r2SCAN+rVV10 gives amorphous Hf58Al42 oxynitride with 7% N (remark: a learned potential made the glass) an average Born effective charge of Al of 2.93 e, an average Born effective charge of Hf of 4.77 e, an average Born effective charge of N of -2.80 e and an average Born effective charge of O of -2.28 e.
r2SCAN+rVV10 gives non-crystalline As20Si27Te53 (remark: a learned potential made the glass) an average Born effective charge of As of -0.01 e, an average Born effective charge of Si of 1.66 e and an average Born effective charge of Te of -0.82 e.
r2SCAN+rVV10 gives non-crystalline Zn0.4Ga0.24Si0.21Sn0.15O1.48 (remark: a learned potential made the glass) an average Born effective charge of Ga of 2.90 e, an average Born effective charge of O of -1.90 e, an average Born effective charge of Si of 3.26 e, an average Born effective charge of Sn of 3.86 e and an average Born effective charge of Zn of 2.13 e.
r2SCAN+rVV10 predicts that non-crystalline Bi0.46Al0.4Te0.14O1.57 (remark: a learned potential made the glass) has an average Born effective charge of Al of 2.86 e, an average Born effective charge of Bi of 3.93 e, an average Born effective charge of O of -2.23 e and an average Born effective charge of Te of 3.73 e.
r2SCAN+rVV10 gives amorphous La58Si42 oxide (remark: a learned potential made the glass) an average Born effective charge of La of 4.03 e, an average Born effective charge of O of -2.14 e and an average Born effective charge of Si of 3.17 e.
r2SCAN+rVV10 predicts that amorphous Pb50Bi30Te20 oxide (remark: a learned potential made the glass) has an average Born effective charge of Bi of 3.79 e, an average Born effective charge of O of -2.43 e, an average Born effective charge of Pb of 2.89 e and an average Born effective charge of Te of 3.54 e.
r2SCAN+rVV10 gives amorphous Ta2O5-Al2O3-TiO2 (molar ratio 60.2:25:14.8) (remark: a learned potential made the glass) an average Born effective charge of Al of 3.23 e, an average Born effective charge of O of -2.32 e, an average Born effective charge of Ta of 5.85 e and an average Born effective charge of Ti of 4.83 e.
r2SCAN+rVV10 predicts that non-crystalline As35Ge23In10Se32 (remark: a learned potential made the glass) has an average Born effective charge of As of -0.21 e, an average Born effective charge of Ge of 1.95 e, an average Born effective charge of In of 3.03 e and an average Born effective charge of Se of -2.11 e.
r2SCAN+rVV10 predicts that non-crystalline Hf0.9Nb0.1O2.05 (remark: a learned potential made the glass) has an average Born effective charge of Hf of 5.07 e, an average Born effective charge of Nb of 5.86 e and an average Born effective charge of O of -2.52 e.
r2SCAN+rVV10 gives non-crystalline Zn0.42Sn0.27W0.18Si0.13O1.76 (remark: a learned potential made the glass) an average Born effective charge of O of -1.94 e, an average Born effective charge of Si of 3.34 e, an average Born effective charge of Sn of 4.07 e, an average Born effective charge of W of 5.25 e and an average Born effective charge of Zn of 2.25 e.
r2SCAN+rVV10 predicts that non-crystalline In0.74Ga0.26O1.5 (remark: a learned potential made the glass) has an average Born effective charge of Ga of 2.94 e, an average Born effective charge of In of 3.25 e and an average Born effective charge of O of -2.12 e.
r2SCAN+rVV10 predicts that non-crystalline As21Ge29Se8Te42 (remark: a learned potential made the glass) has an average Born effective charge of As of 0.17 e, an average Born effective charge of Ge of 2.04 e, an average Born effective charge of Se of -1.90 e and an average Born effective charge of Te of -1.16 e.
r2SCAN+rVV10 predicts that non-crystalline Ge28Sb19Se27Te26 (remark: a learned potential made the glass) has an average Born effective charge of Ge of 2.29 e, an average Born effective charge of Sb of 2.69 e, an average Born effective charge of Se of -2.32 e and an average Born effective charge of Te of -1.98 e.
r2SCAN+rVV10 predicts that non-crystalline Sn0.8In0.14Si0.06O1.93 (remark: a learned potential made the glass) has an average Born effective charge of In of 3.39 e, an average Born effective charge of O of -2.05 e, an average Born effective charge of Si of 3.45 e and an average Born effective charge of Sn of 4.08 e.
r2SCAN+rVV10 gives non-crystalline Si0.55Ge0.34Ca0.11O1.89 (remark: a learned potential made the glass) an average Born effective charge of Ca of 2.34 e, an average Born effective charge of Ge of 3.25 e, an average Born effective charge of O of -1.67 e and an average Born effective charge of Si of 3.25 e.
r2SCAN+rVV10 predicts that non-crystalline Si0.69Ca0.31OxNy (N/(N+O) = 0.52) (remark: a learned potential made the glass) has an average Born effective charge of Ca of 2.40 e, an average Born effective charge of N of -2.30 e, an average Born effective charge of O of -1.97 e and an average Born effective charge of Si of 3.09 e.
r2SCAN+rVV10 predicts that non-crystalline Sn0.71In0.2Ga0.09O1.855 (remark: a learned potential made the glass) has an average Born effective charge of Ga of 3.13 e, an average Born effective charge of In of 3.40 e, an average Born effective charge of O of -2.09 e and an average Born effective charge of Sn of 4.12 e.
r2SCAN+rVV10 predicts that non-crystalline Hf0.56La0.35Si0.09O1.825 (remark: a learned potential made the glass) has an average Born effective charge of Hf of 4.85 e, an average Born effective charge of La of 4.20 e, an average Born effective charge of O of -2.46 e and an average Born effective charge of Si of 3.40 e.
r2SCAN+rVV10 gives non-crystalline Si0.7Al0.15Sr0.15O1.775 (remark: a learned potential made the glass) an average Born effective charge of Al of 2.64 e, an average Born effective charge of O of -1.67 e, an average Born effective charge of Si of 3.16 e and an average Born effective charge of Sr of 2.39 e.
r2SCAN+rVV10 gives non-crystalline Ge37Se45Si18 (remark: a learned potential made the glass) an average Born effective charge of Ge of 1.01 e, an average Born effective charge of Se of -1.64 e and an average Born effective charge of Si of 1.99 e.
r2SCAN+rVV10 predicts that non-crystalline Si0.81La0.19O1.905 (remark: a learned potential made the glass) has an average Born effective charge of La of 3.80 e, an average Born effective charge of O of -1.75 e and an average Born effective charge of Si of 3.26 e.
r2SCAN+rVV10 predicts that amorphous ZrO2-La2O3-TiO2-SiO2 (molar ratio 60.9:14.9:13.8:10.3) (remark: a learned potential made the glass) has an average Born effective charge of La of 4.32 e, an average Born effective charge of O of -2.48 e, an average Born effective charge of Si of 3.42 e, an average Born effective charge of Ti of 4.60 e and an average Born effective charge of Zr of 5.01 e.
r2SCAN+rVV10 predicts that non-crystalline Al0.56Si0.26Hf0.18OxNy (N/(N+O) = 0.5) (remark: a learned potential made the glass) has an average Born effective charge of Al of 2.79 e, an average Born effective charge of Hf of 4.44 e, an average Born effective charge of N of -2.49 e, an average Born effective charge of O of -2.14 e and an average Born effective charge of Si of 3.21 e.
r2SCAN+rVV10 predicts that amorphous Hf58Sc23Si14Al5 oxynitride with 50% N (remark: a learned potential made the glass) has an average Born effective charge of Al of 3.00 e, an average Born effective charge of Hf of 4.69 e, an average Born effective charge of N of -3.11 e, an average Born effective charge of O of -2.58 e, an average Born effective charge of Sc of 3.78 e and an average Born effective charge of Si of 3.39 e.
r2SCAN+rVV10 predicts that amorphous Hf64Sr36 oxide (remark: a learned potential made the glass) has an average Born effective charge of Hf of 4.59 e, an average Born effective charge of O of -2.35 e and an average Born effective charge of Sr of 2.55 e.
r2SCAN+rVV10 gives non-crystalline Si0.41B0.23Ca0.19Al0.17O1.61 (remark: a learned potential made the glass) an average Born effective charge of Al of 2.67 e, an average Born effective charge of B of 2.12 e, an average Born effective charge of Ca of 2.34 e, an average Born effective charge of O of -1.65 e and an average Born effective charge of Si of 3.11 e.
r2SCAN+rVV10 predicts that non-crystalline Si0.6Ca0.3Al0.1O1.65 (remark: a learned potential made the glass) has an average Born effective charge of Al of 2.67 e, an average Born effective charge of Ca of 2.35 e, an average Born effective charge of O of -1.71 e and an average Born effective charge of Si of 3.10 e.
r2SCAN+rVV10 gives amorphous Si61Y39 oxynitride with 27% N (remark: a learned potential made the glass) an average Born effective charge of N of -2.37 e, an average Born effective charge of O of -2.03 e, an average Born effective charge of Si of 3.17 e and an average Born effective charge of Y of 3.69 e.
r2SCAN+rVV10 gives amorphous Hf45Zr23Si18Al14 oxynitride with 23% N (remark: a learned potential made the glass) an average Born effective charge of Al of 3.02 e, an average Born effective charge of Hf of 4.78 e, an average Born effective charge of N of -2.91 e, an average Born effective charge of O of -2.40 e, an average Born effective charge of Si of 3.46 e and an average Born effective charge of Zr of 4.90 e.
r2SCAN+rVV10 gives amorphous Si90Sr10 oxide (remark: a learned potential made the glass) an average Born effective charge of O of -1.63 e, an average Born effective charge of Si of 3.18 e and an average Born effective charge of Sr of 2.38 e.
r2SCAN+rVV10 predicts that amorphous Si72Ca17Al11 oxynitride with 59% N (remark: a learned potential made the glass) has an average Born effective charge of Al of 2.67 e, an average Born effective charge of Ca of 2.43 e, an average Born effective charge of N of -2.31 e, an average Born effective charge of O of -1.96 e and an average Born effective charge of Si of 3.14 e.
r2SCAN+rVV10 gives non-crystalline Zn0.65In0.25Al0.1O1.175 (remark: a learned potential made the glass) an average Born effective charge of Al of 2.71 e, an average Born effective charge of In of 3.17 e, an average Born effective charge of O of -2.07 e and an average Born effective charge of Zn of 2.11 e.